Compound & Space group & Case & Theory & Result \\
\hline
intermetallic Ba₂ZnAl & P4/mmm & - & HSE & density of states within about 0.2 eV of the Fermi level 0.657 states/eV per atom; mean Fermi velocity 4.202 10⁵ m/s; shear modulus (Hill average) 16.50 GPa; Young's modulus (Hill average) 39.65 GPa; elastic constant C11 46.44 GPa; elastic constant C12 5.30 GPa \\
La2PdZnAs2O2 & P-4m2 & - & LDA & density of states within about 0.2 eV of the Fermi level 0.456 states/eV per atom \\
intermetallic Cu₂In & Fd3̄m & - & r2SCAN+SOC & density of states within about 0.2 eV of the Fermi level 0.225 states/eV per atom \\
intermetallic LiSc₂In & Cmcm & - & WC & density of states within about 0.2 eV of the Fermi level 1.012 states/eV per atom \\
intermetallic Mo₂VRh & P4/mmm & - & LDA & density of states within about 0.2 eV of the Fermi level 1.066 states/eV per atom; mean Fermi velocity 2.991 10⁵ m/s \\
NiCu2Pt & P4/mmm & on the lattice of NiCu2In & WC & density of states within about 0.2 eV of the Fermi level 1.342 states/eV per atom; mean Fermi velocity 2.578 10⁵ m/s; spin polarisation near the Fermi level -16.45 %; largest spin moment on one atom 0.126 μB \\
SrLaPd2As2 & P-3m1 & - & LDA & density of states within about 0.2 eV of the Fermi level 0.276 states/eV per atom \\
KSmSe2 & R-3m & - & TASK & density of states within about 0.2 eV of the Fermi level 1.155 states/eV per atom; mean Fermi velocity 0.689 10⁵ m/s; spin polarisation near the Fermi level 99.99 %; largest spin moment on one atom 5.148 μB \\